Computed values

transition-state theory on r2SCAN+rVV10 gives one triplet O2 molecule in a-SiO2 after densification (permeation bottleneck of one glass cell, within a ring comprising 10 silicon and 10 oxygen atoms, nearest atom of the undisturbed matrix 1.98 Å from the centre, shortest contact 2.37 Å, O to O) (remark: not checked against measurements; the glass is a bond-switching model; the search can miss sites where the gas takes an electron or reacts; uncertain by an order of magnitude or more; a real film may be far more permeable) a base-10 logarithm of the gas permeability of that cell in mol/(m·s·Pa) at 25 °C in the dilute limit of -43.0, a base-10 logarithm of the gas permeability of that cell in mol/(m·s·Pa) at 200 °C in the dilute limit of -32.8, a base-10 logarithm of the gas permeability of that cell in mol/(m·s·Pa) at 400 °C in the dilute limit of -27.6 and a base-10 logarithm of the gas permeability of that cell in mol/(m·s·Pa) at 900 °C in the dilute limit of -22.3.
transition-state theory on r2SCAN+rVV10 gives one H2 molecule in amorphous Si28B6P4O75 (BPSG, 3 B : 2 P : 14 Si) (one cell's bottleneck, ring composition 5 Si, 1 B, 1 P, 7 O, center 2.1 Å from the nearest unperturbed host atom, shortest guest–host distance 2.38 Å (H–O)) (remark: not checked against measurements; the glass is a bond-switching model; uncertain by an order of magnitude or more; a real film may be far more permeable) a base-10 logarithm of the gas permeability of that cell in mol/(m·s·Pa) at 25 °C in the dilute limit of -18.1, a base-10 logarithm of the gas permeability of that cell in mol/(m·s·Pa) at 200 °C in the dilute limit of -16.1, a base-10 logarithm of the gas permeability of that cell in mol/(m·s·Pa) at 400 °C in the dilute limit of -15.1 and a base-10 logarithm of the gas permeability of that cell in mol/(m·s·Pa) at 900 °C in the dilute limit of -13.9.
transition-state theory on r2SCAN on r2SCAN+rVV10 geometries predicts that one H2O molecule in silicon oxycarbide (amorphous, 9 at% C, 0 at% H, model formula Si42C10O64) (remark: not checked against measurements; the glass is a bond-switching model; may hold only below about 10^1 Pa; for the intact gas, which may also react with the glass; uncertain by an order of magnitude or more; a real film may be far more permeable; in some cells the gas only turns or shifts at the saddle, or the top is approximate, as no saddle converged) has a 5-cell median of log₁₀ permeability at 25 °C in the dilute limit, with permeability in mol·m/(m²·s·Pa) of -19.7.
transition-state theory on PBE0-D3(BJ) on r2SCAN+rVV10 geometries gives one CO2 molecule in P-doped silica glass (PSG, atomic P/Si = 1/8, Si32P4O74 supercell) (remark: not checked against measurements; the glass is a bond-switching model; uncertain by an order of magnitude or more; a real film may be far more permeable; in some cells what the saddle joins is unconfirmed, or the barrier is only a lower bound for its path) a 5-cell median of log₁₀ permeability at 200 °C in the dilute limit, with permeability in mol·m/(m²·s·Pa) of -24.8, a 5-cell median of log₁₀ permeability at 400 °C in the dilute limit, with permeability in mol·m/(m²·s·Pa) of -22.1 and a 5-cell median of log₁₀ permeability at 900 °C in the dilute limit, with permeability in mol·m/(m²·s·Pa) of -19.3.
transition-state theory on r2SCAN+rVV10 gives one Ne atom in organosilicate glass (SiCOH) with two methyl groups to three Si (modelled as Si27C18O45H54) (at one cell's bottleneck, centred 1.91 Å from the nearest atom of the undisturbed glass, closest contact Ne to H 2.45 Å) (remark: not checked against measurements; the glass is a bond-switching model; a lower path may be missing; uncertain by an order of magnitude or more; a real film may be far more permeable) a base-10 logarithm of the gas permeability of that cell in mol/(m·s·Pa) at 25 °C in the dilute limit of -13.0, a base-10 logarithm of the gas permeability of that cell in mol/(m·s·Pa) at 200 °C in the dilute limit of -12.9 and a base-10 logarithm of the gas permeability of that cell in mol/(m·s·Pa) at 400 °C in the dilute limit of -12.9.
transition-state theory on rev-vdW-DF2 on r2SCAN+rVV10 geometries predicts that one Xe atom in amorphous SiOCN with 11% H (modelled as Si40O40N18C10H14) (remark: not checked against measurements; the glass is a bond-switching model; may hold only below about 10^4 Pa; uncertain by an order of magnitude or more; a real film may be far more permeable) has a 5-cell median of log₁₀ permeability at 25 °C in the dilute limit, with permeability in mol·m/(m²·s·Pa) of -57.2.
transition-state theory on r2SCAN+rVV10 gives one H2O molecule in amorphous Si36F8O68 representing fluorosilicate glass (SiOF) with 7 at.% F (bottleneck of one cell, ring atoms: 10 Si and 10 O, center to nearest atom of unperturbed glass: 2.37 Å, shortest contact: 1.80 Å for H–F) (remark: not checked against measurements; the glass is a bond-switching model; may hold only below about 10^4 Pa; uncertain by an order of magnitude or more; a real film may be far more permeable) a base-10 logarithm of the gas permeability of that cell in mol/(m·s·Pa) at 25 °C in the dilute limit of -12.3.
transition-state theory on r2SCAN+rVV10 predicts that one NH3 molecule in hydrogenated amorphous silicon carbonitride (a-SiCN:H, 21 at.% H, Si46N32C26H28 cell) (one cell's permeation bottleneck, inside a 7 Si/5 C/2 N ring, center 1.05 Å from the nearest original glass atom position, tightest contact 1.61 Å from H to H) (remark: not checked against measurements; the glass is a bond-switching model; may hold only below about 10^0 Pa; for the intact gas, which may also react with the glass; one of the path's saddles is unconfirmed, so the barrier may be too low; a lower path may be missing; uncertain by an order of magnitude or more; a real film may be far more permeable) has a base-10 logarithm of the gas permeability of that cell in mol/(m·s·Pa) at 25 °C in the dilute limit of -60.6.